First-principles data

Within r2SCAN meta-GGA, WCoB in Pnma is found to have an average Bader volume per W atom of 12.5 Å³, an average Bader volume per Co atom of 9.6 Å³ and an average Bader volume per B atom of 8.2 Å³.
Within r²SCAN+rVV10 shifted to the HSE06 gap, Rb2GeOSeS in C2/m is found to have a n(0) of 1.87, an ε$_{inf}$ of 3.51, a n at 589 nm of 1.93, an optical anisotropy Δn in the long-wavelength limit of 0.251, a Δn at 589 nm of 0.295 and an Abbe's number of 21.